Tl(NH3)2Br (space group No. 15)
functional: r2SCAN+rVV10
average volume per atom: 13.4 A^3/atom

FeNb4V3Se20 (space group Pm)
functional: r2SCAN+rVV10
occupation n_3d per Fe atom: 6.3
centre of gravity of the occupied Fe 3d states with respect to the Fermi energy: -3.57 eV
occupation n_4d per Nb atom: 4.0
occupation n_3d per V atom: 3.8
centre of gravity of the occupied V 3d states with respect to the Fermi energy: -2.11 eV
occupation n_4p per Se atom: 4.3

BaSrCaAu2 (space group No. 12)
functional: r2SCAN
σ_abs/V for a small spherical nanoparticle in water at λ = 400–700 nm: 58 μm²/μm³
σ_abs/V for a small spherical nanoparticle in water at λ = 700–1350 nm: 6.2 μm²/μm³

SrCoP (space group No. 129)
functional: r2SCAN+rVV10
spectral width of the hyperbolic regime: 0.00 eV
average imaginary part of the interband relative permittivity (800–2500 nm): 28

Ba7Pt(BO3)6 (space group No. 148)
functional: r2SCAN
zz component of the B electric-field-gradient tensor in its principal axis system: 2.55 ×10²¹ V/m²
η_Q(B): 0.38
abs(C_Q) for B: 2.50 MHz
B NQR frequency ν_NQR (highest line): 1.28 MHz

UICl2 (space group No. 63)
functional: r2SCAN+rVV10
magnitude of the U spin magnetic moment with spin-orbit coupling: 2.64 μB
net spin magnetic moment including spin–orbit interaction: 2.90 μB per formula unit

Ni2ZnGa2 (space group P4/mbm)
functional: r2SCAN
average Bader volume of Ni: 12.7 Å^3
average Bader volume of Zn: 13.3 Å^3
average Bader volume of Ga: 12.9 Å^3

ZrPt7Ge2 (space group No. 139)
functional: r2SCAN
abs(C_Q) for Ge: 2.41 MHz
Ge NQR frequency ν_NQR (highest line): 0.402 MHz

Pd4Ga3Ge (space group R3)
functional: r2SCAN
shortest Pd–Ge bond length: 2.53 Å
shortest Pd–Ga bond length: 2.55 Å

Ba2LaRuO6 (space group No. 148)
functional: r2SCAN
magnetization M: 0.00 μB per atom

SrCaMnTiO6 (space group Pma2)
functional: r2SCAN+U
spacing between the uppermost valence band and the next one of like spin: 0.00 eV

Ba3Cr2PuO9 (space group No. 164)
functional: r2SCAN+U
maximum sphere-projected spin moment: 2.33 μB

Np2O3Cl4 (space group P-1)
functional: r2SCAN+rVV10
mean Bader effective charge Q_B of Np: 2.65 e
mean Bader effective charge Q_B of O: -1.00 e
mean Bader effective charge Q_B of Cl: -0.57 e

Ra3Ti2S7 (space group No. 139)
functional: r2SCAN+rVV10
formation energy from the elements: -2.00 eV/atom

VMnRu4Si2 (space group No. 166)
functional: r2SCAN
remark: metallic, and in good metals electrons carry most of the heat
bulk-to-shear modulus ratio: 2.07
longitudinal speed of sound: 6.86 km/s
speed of sound (transverse waves): 3.72 km/s
average sound velocity: 4.15 km/s
Debye temperature: 527 K
minimum lattice thermal conductivity κ_min: 1.5 W/(m·K)

La5MgAg4 (space group P4/mmm)
functional: r2SCAN
zz component of the Mg electric-field-gradient tensor in its principal axis system: 0.36 ×10²¹ V/m²
η_Q(Mg): 0.00
abs(C_Q) for Mg: 1.75 MHz
Mg NQR frequency ν_NQR (highest line): 0.526 MHz

KGdP2O7·2H2O (space group No. 14)
functional: r2SCAN
abs(C_Q) for Gd: 230 MHz
Gd NQR frequency ν_NQR (highest line): 117 MHz

copper dialuminide (space group No. 141)
functional: r2SCAN
unscreened free-electron (Drude) plasma energy: 7.33 eV
minimum unscreened ħω_p over polarizations: 5.46 eV
energy of the lowest plasmon mode: 16.07 eV
plasmonic FOM (−Re ε/Im ε) at 633 nm: 0.69
solar energy absorption of an opaque layer: 23 %
T_lum (film thickness 10 nm): 12 %

CsCoScSe3 (space group No. 63)
functional: r2SCAN+rVV10 shifted to the HSE06 gap
n_a(589 nm): 3.39
refractive index for 589 nm light polarised parallel to the b-axis: 2.36
real part of the refractive index for E ∥ c at 589 nm: 3.10

CeIrSb (space group No. 62)
functional: r2SCAN
orbital-resolved DOS at E_F for Ce 5d (eV⁻¹ per Ce atom): 0.38
orbital-resolved DOS at E_F for Ce 4f (eV⁻¹ per Ce atom): 1.96
orbital-resolved DOS at E_F for Ir 5d (eV⁻¹ per Ir atom): 0.39
orbital-resolved DOS at E_F for Sb 5s (eV⁻¹ per Sb atom): 0.021
orbital-resolved DOS at E_F for Sb 5p (eV⁻¹ per Sb atom): 0.29

TlSrYCl6 (space group No. 163)
functional: r2SCAN+rVV10 shifted to the HSE06 gap
E_onset (direct absorption, α = 1/μm): 5.54 eV
computed excess of the optical onset over the energy gap: 0.22 eV
E_onset (direct absorption, α = 10/μm): 5.73 eV
α at 589 nm (direct transitions only): 0.00 per μm
ideal PCE at 0.5 μm absorber thickness (direct transitions only): 0.0 %

Hf4AuC2As (space group No. 187)
functional: r2SCAN
shortest Hf–C bond length: 2.30 Å
shortest Hf–As bond length: 2.71 Å
shortest Hf–Au bond length: 2.91 Å

PdAsSe3 (space group P21/m)
functional: r2SCAN+rVV10
color coordinate L*: 79
CIE 1976 a* coordinate: -1
yellowness (b*): 0.00
metric chroma C*_ab: 1

Y3Sb2As (space group No. 164)
functional: r2SCAN+rVV10
N(E_F): 0.11 per eV per atom